TASK on r2SCAN geometries run on InAlP2 (space group P-4m2) in which C replaces 6.25% of the Al atoms (6.8×10²⁰ cm⁻³), ordered alloy, periodic neutral dopants, undoped r2SCAN lattice, site symmetry m, no SOC (remark: not checked against measurements; another form is close in energy, and other methods may prefer it) finished: C character of the CBM = 1.8 %, CBM spin splitting (minority − majority) = 0.029 eV